Calculated properties

formula	functional	remark	thermochemical threshold at 0 K [eV]
gas-phase dissociative ionization e⁻ + GeMe2(NH2)2 → GeMe2(NH2)⁺ + NH2 + 2 e⁻	PBE0-D3(BJ)//ωB97X-D3(BJ)	not checked against measurements	9.54
the gas-phase dissociative ionization e⁻ + Se(vinyl)Cl → Se(vinyl) + Cl⁺ + 2 e⁻	ωB97M-V//ωB97X-D3(BJ)	not checked against measurements	15.51
electron-induced loss of a singly charged iodine cation from gas-phase CHClI2 leaving neutral CHClI and 2 free electrons	CCSD(T)//ωB97X-D3(BJ)	-	12.12
the gas-phase dissociative ionization e⁻ + SiH3(OH) → SiH3⁺ + OH + 2 e⁻	B2GP-PLYP-D3(BJ)//ωB97X-D3(BJ)	not checked against measurements	13.22
gas-phase dissociative ionization e⁻ + InMeF2 → InMeF + F⁺ + 2 e⁻	r²SCAN-D4//ωB97X-D3(BJ)	not checked against measurements	22.22
dissociative electron attachment to gas-phase Fe(CO)3(PH3) producing Fe(CO)3⁻ and PH3	ωB97M-V//ωB97X-D3(BJ)	not checked against measurements; a ground state's spin is unsure	-0.20
the gas-phase dissociative ionization e⁻ + GeMeF → GeMe + F⁺ + 2 e⁻	B2GP-PLYP-D3(BJ)//ωB97X-D3(BJ)	not checked against measurements	22.80
dissociative electron attachment to gas-phase SnH2(C2H4) producing SnH2⁻ and C2H4	ωB97M-V//ωB97X-D3(BJ)	not checked against measurements	-0.63